## zincblende aluminum arsenide
RPBE+D4 results
static dielectric constant: 10.9
observed: static permittivity = 10.06 (zincblende)

## CrH2 (Fm-3m)
PBE results
remark: not the ground state
bulk modulus: 171 GPa